Ca2BiSb2 in Immm, no. 71
functional: DFT-HSE06
mean atomic volume: 30 Å³/atom

Pt3Cd in Pm-3m, no. 221, on the lattice of Pt3In
functional: DFT-HSE06
lowest zone-center optical phonon frequency (negative if imaginary): 112.9 1/cm

HfRhPtSi in I-4m2, no. 119
functional: PET-OMat-S (machine-learned potential)
lowest zone-center optical phonon frequency (negative if imaginary): 62.16 1/cm

CaOs2Al3 in P4/mmm
functional: SevenNet-0 (machine-learned potential)
lowest zone-center optical phonon frequency (negative if imaginary): 58.04 1/cm

Rb2NbSeBr3F2 in Fmm2, no. 42
functional: HISS
theoretical band gap Eg: 3.0 eV

L12 SnPt3
functional: DFT-PBEsol
bulk modulus K: 231 GPa

InGaAl2N4 in R-3m, no. 166
functional: DFT-PBEsol
lowest zone-center optical phonon frequency (negative if imaginary): 104.8 1/cm
average lattice thermal conductivity at 300 K: 9.952 W m⁻¹ K⁻¹
κ_lat ⊥ c at 300 K: 11.07 W m⁻¹ K⁻¹
κph ∥ c at 300 K: 7.714 W m⁻¹ K⁻¹
average κL at 300 K (isotopically pure): 9.980 W m⁻¹ K⁻¹

GaIn3As4 in P-3m1, no. 164
functional: DFT-PBEsol
remark: without LO-TO splitting
highest Γ-point phonon frequency: 147 1/cm